Computed values

We ran PBE0-D3(BJ) on a saddle from the learned potential OrbMol-v2 on the gas-phase ligand exchange Pt(CH3)3Cp + Si2H6 → PtH(CH3)2Cp + CH3SiH2SiH3 (remark: not checked against measurements; DFT didn't confirm this saddle) and found that its Eel(TS) − ΣE_el(isolated reactants) for the singlet path is 137.2 kJ mol⁻¹. When the gas-phase oxidative addition NbHCp2 + Si2H6 → NbH(SiH3)2Cp2 is calculated with PW6B95-D3(BJ) on a saddle from the learned potential OrbMol-v2 (remark: not checked against measurements; DFT didn't confirm this saddle), the transition-state electronic energy relative to the separated reactants, triplet path is 67.1 kJ mol⁻¹. We ran PBE0-D3(BJ) on a saddle from the learned potential OrbMol-v2 on the gas-phase ligand exchange Ta(CH3)3Cl2 + Zn(C2H5)2 → Ta(C2H5)(CH3)2Cl2 + Zn(C2H5)(CH3) (remark: not checked against measurements; DFT didn't confirm this saddle) and found that its saddle-point electronic energy relative to the reactant asymptote on the singlet PES (step 1 of 2) is 29.7 kJ mol⁻¹. When RuCl4 + N2H4 → Ru(NH2)2Cl4 (gas phase, oxidative addition) is calculated with PBE0-D3(BJ) on a saddle from the learned potential OrbMol-v2 (remark: not checked against measurements; DFT didn't confirm this saddle; a ground state's spin is unsure), the saddle-point electronic energy relative to the reactant asymptote on the singlet PES (step 2 of 2) is 97.9 kJ mol⁻¹.